First-principles data

1. HfO2/Si(001) interface with a nearby oxygen vacancy, 2.7 Å into the amorphous HfO2 from interface 1, the upper (001) face of Si against HfO2, total charge 0, reaction: the O vacancy + H2 → 2 H on its cations: HISS (remark: one path at one site in one model; the start was held apart, and is no minimum; the H2 is bound to the site; a doubtful saddle; no saddle lies above both ends; not checked against measurements) forward barrier 0.00 eV
2. V_O near the a-HfO2/a-SiO2 interface, model 2, 2.6 Å into the amorphous HfO2 from interface 1, total charge 0, reaction: the O vacancy + H2 → 2 H on its cations: HISS (remark: one path at one site in one model; not checked against measurements) forward barrier 0.66 eV
3. Si_2O≡Si dangling bond near the Si(001)/HfSiO4 interface, 0.7 Å into the Si from interface 1, the upper (001) face of Si against HfSiO4, total charge 0, reaction: among the atoms of Si• + HCl, a step that breaks O-Hf and O-H and forms Si-H and Si-Cl: r2SCAN+rVV10 (remark: one path at one site in one model; a more direct path may be much lower; the start was held apart, and is no minimum; not checked against measurements) forward barrier 0.41 eV
4. oxygen monovacancy in the near-interface region of HfO2/SiO2 on (001) Si0.75Ge0.25 under Si-matched in-plane strain, 0.7 Å into the amorphous SiO2 from interface 1, the upper (001) face of Si0.75Ge0.25 against SiO2, total charge 0, reaction: Si-Si + H2O → Si-OH + H-Si: HISS (remark: one path at one site in one model; not checked against measurements) forward barrier 0.82 eV, reverse barrier 2.42 eV, reaction energy (final less initial state) -1.59 eV
5. near-interface Ge dangling bond backed by three Ge, HfO2 on Ge(001), 0.6 Å into the Ge from interface 1, the upper (001) face of Ge against HfO2, total charge 0, reaction: Ge• + H2O → Ge-OH + H: HISS (remark: one path at one site in one model; the released atom ends up bonded, not free; may include a change elsewhere in the stack; not checked against measurements) forward barrier 0.92 eV
6. oxygen vacancy (V_O) in the vicinity of the Al2O3/GaN(0001) interface, 1.7 Å into the amorphous Al2O3 from interface 2, the N face, (000-1), of GaN against Al2O3, total charge +1, reaction: H in the O vacancy → the vacancy + H on a nearby anion: HISS (remark: one path at one site in one model; an end point may not be fully relaxed; more than one step, with one saddle converged; not checked against measurements) forward barrier 3.09 eV
7. three-coordinate Ge site (all three neighbors Si) close to the interface in SiO2-covered unstrained Si0.75Ge0.25(001), 0.5 Å into the Si0.75Ge0.25 from interface 2, total charge +1, reaction: Ge-H + H on an anion → bare Ge + H2: r2SCAN (remark: one path at one site in one model; may include a change elsewhere in the stack; the same calculation in HSE06 missed its lab check) forward barrier 0.52 eV, reverse barrier 0.23 eV, reaction energy (final less initial state) 0.30 eV
8. Ge DB backed by three O atoms near the Ge(001)/GeO2 interface, 3.7 Å into the amorphous GeO2 from interface 2, total charge 0, reaction: Ge• + HF → Ge-F + H: LC-ωPBE (remark: one path at one site in one model; the path isn't fully converged; not checked against measurements) forward barrier 1.86 eV, reverse barrier 0.82 eV
9. trivalent Si center back-bonded to two N atoms and one O atom near the Si(001)/Si4O5N2 interface, 1.9 Å into the amorphous Si4O5N2 from interface 1, total charge 0, reaction: Si• + H2S → Si-SH + H: LC-ωPBE (remark: one path at one site in one model; not checked against measurements) forward barrier 0.67 eV, reverse barrier 0.13 eV, reaction energy (final less initial state) 0.53 eV
10. C dangling bond on a C adatom above a second-layer C, back-bonded to three Si, near the interface of nitrided SiO2 with the polar (0001) and (000-1) faces of 4H-SiC, 0.5 Å into the amorphous SiO2 from interface 1, the Si face, (0001), of 4H-SiC against nitrided SiO2, total charge +1, reaction: C-H → bare C + H in a nearby bond: r2SCAN (remark: one path at one site in one model; a route with other bond changes is lower; the bonds that change differ from those named; an end point may not be fully relaxed; more than one step, with one saddle converged; the same calculation in HSE06 missed its lab check) forward barrier 2.53 eV
11. three-coordinated Si bonded to one Ge, one O and one Si near the interface of HfO2/SiO2 on Si0.5Ge0.5(001) biaxially strained to Si, 0.4 Å into the Si0.5Ge0.5 from interface 4, the lower (001) face of Si0.5Ge0.5 against SiO2, total charge 0, reaction: Si• + H2O → Si-OH + H: RPBE (remark: one path at one site in one model; the released atom ends up bonded, not free; more than one step, with one saddle converged; not checked against measurements) forward barrier 1.22 eV, reverse barrier 1.33 eV
12. an O vacancy near the interface of amorphous Al2O3 on amorphous InGaZn4O7, 0.7 Å into the amorphous Al2O3 from interface 1, total charge +2, reaction: H in the O vacancy + H on a nearby anion → the vacancy + H2: r2SCAN (remark: one path at one site in one model; the top is that of the reactants' approach, before the bond breaks; the reactants have a lower arrangement; not checked against measurements) forward barrier 0.02 eV
13. an O vacancy near the interface of HfO2 on GaN(0001), 0.8 Å into the amorphous HfO2 from interface 1, the Ga face, (0001), of GaN against HfO2, total charge +2, reaction: H in the O vacancy + H on a nearby anion → the vacancy + H2: HISS (remark: one path at one site in one model; may include a change elsewhere in the stack; the reactants have a lower arrangement; not checked against measurements) forward barrier 1.48 eV, reaction energy (final less initial state) 1.05 eV
14. an O vacancy near the interface of amorphous Al2O3 on β-Ga2O3(-201), 3.1 Å into the amorphous Al2O3 from interface 1, total charge +2, reaction: H in the O vacancy + H on a nearby anion → the vacancy + H2: HSE06 (remark: one path at one site in one model; not checked against measurements) forward barrier 0.17 eV, reverse barrier 0.22 eV, reaction energy (final less initial state) -0.06 eV
15. an As dangling bond (backed by three Ga) near the interface of HfO2 on GaAs(110), 1.2 Å into the GaAs from interface 2, the lower (110) face of GaAs against HfO2, total charge 0, reaction: As• + H2O → As-OH + H: RPBE (remark: one path at one site in one model; the released atom ends up bonded, not free; an end point may not be fully relaxed; more than one step, with one saddle converged; the path dips below its start; not checked against measurements) forward barrier 1.90 eV
16. oxygen vacancy near the a-HfO2/a-InGaZn4O7 interface, 0.2 Å into the amorphous HfO2 from interface 1, total charge 0, reaction: the O vacancy + H2 → 2 H on its cations: HSE06 (remark: one path at one site in one model; the climb out of an intermediate well exceeds this barrier; more than one step, with one saddle converged; not checked against measurements) forward barrier 0.41 eV